First-principles data

Vanadium incorporated on the Al sublattice in Al7BN8 (space group Cm) (Wyck. 4b, frac. coords. 0.34 0.24 0.17) was studied in HSE, where its ZPL position for electron capture by a center of charge +1 equals 2.85 eV, its relaxation energy for electron capture in charge state +1 equals 0.87 eV, its mean phonon energy ħω for electron capture at q = +1 equals 94 meV, its Huang–Rhys factor S (lower bound, electron capture, q = +1) equals 9.2, its configuration-coordinate crossing-point barrier for electron capture by the +1 charge state equals 1.13 eV and its free-to-bound emission peak (radiative electron capture, initial q = +1) equals 1.98 eV.
Within r2SCAN+rVV10 with HSE06 band edges, Ti incorporated on the Cd sublattice in wurtzite cadmium selenide is found to have a ZPL position for electron capture by a center of charge +2 of 0.83 eV, a relaxation energy for electron capture in charge state +2 of 0.30 eV, a mean phonon energy ħω for electron capture at q = +2 of 23 meV, a Huang–Rhys factor S (lower bound, electron capture, q = +2) of 12.7, a configuration-coordinate crossing-point barrier for electron capture by the +2 charge state of 0.24 eV and a free-to-bound emission peak (radiative electron capture, initial q = +2) of 0.53 eV.
Within r2SCAN+rVV10 with HSE06 band edges, a Se antisite on the Mo site in MoSeS (molybdenum sulfide selenide) (space group P-3m1) (remark: further charges may be stable) is found to have a ZPL position for electron capture by a center of charge 0 of 0.68 eV, a relaxation energy for electron capture in charge state 0 of 0.07 eV, a free-to-bound emission peak (radiative electron capture, initial q = 0) of 0.61 eV and an emission bandwidth at 300 K for electron capture by a center of charge 0 of 0.14 eV.
Vanadium incorporated on the In sublattice in Sr3In2P4 (space group Pnnm) was studied in r2SCAN+rVV10 with HSE06 band edges, where its ZPL position for electron capture by a center of charge +1 equals 0.73 eV, its relaxation energy for electron capture in charge state +1 equals 0.36 eV, its mean phonon energy ħω for electron capture at q = +1 equals 33 meV, its Huang–Rhys factor S (lower bound, electron capture, q = +1) equals 10.7, its configuration-coordinate crossing-point barrier for electron capture by the +1 charge state equals 0.10 eV and its free-to-bound emission peak (radiative electron capture, initial q = +1) equals 0.38 eV.
Within r2SCAN+rVV10 with HSE06 band edges, the Sb self-interstitial in GaAl2Sb3 (space group Cc) is found to have a ZPL position for electron capture by a center of charge 0 of 0.97 eV, a relaxation energy for electron capture in charge state 0 of 0.28 eV, a free-to-bound emission peak (radiative electron capture, initial q = 0) of 0.69 eV and an emission bandwidth at 300 K for electron capture by a center of charge 0 of 0.29 eV.
Within r2SCAN with HSE06 band edges, La incorporated on the Sr sublattice in scheelite-type strontium chromate (remark: further charges may be stable) is found to have a 0–0 transition energy for hole capture starting from charge state 0 of 2.79 eV, a reorganization energy for hole capture by the q = 0 defect of 0.88 eV, a ⟨ħω⟩ (h⁺ capture, initial q = 0) of 78 meV, a lower bound on the HR factor for hole capture at charge 0 of 11.4, a classical NMP hole-capture barrier (initial charge state 0) of 1.03 eV and an emission maximum assuming radiative hole capture by a center of charge 0 of 1.91 eV.
O incorporated on the Cl sublattice in Cs2GeCl6 (cesium hexachlorogermanate) (space group Fm-3m) was studied in r2SCAN+rVV10 with HSE06 band edges, where its 0–0 transition energy for hole capture starting from charge state -1 equals 2.40 eV, its reorganization energy for hole capture by the q = -1 defect equals 1.00 eV, its ⟨ħω⟩ (h⁺ capture, initial q = -1) equals 35 meV, its lower bound on the HR factor for hole capture at charge -1 equals 28.1, its classical NMP hole-capture barrier (initial charge state -1) equals 0.49 eV and its emission maximum assuming radiative hole capture by a center of charge -1 equals 1.40 eV.
Interstitial H in Sr2YAg5S6 (space group C2/m) was studied in r2SCAN with HSE06 band edges, where its 0–0 transition energy for hole capture starting from charge state -1 equals 1.26 eV, its reorganization energy for hole capture by the q = -1 defect equals 0.35 eV, its ⟨ħω⟩ (h⁺ capture, initial q = -1) equals 33 meV, its lower bound on the HR factor for hole capture at charge -1 equals 10.6, its classical NMP hole-capture barrier (initial charge state -1) equals 0.61 eV and its emission maximum assuming radiative hole capture by a center of charge -1 equals 0.91 eV.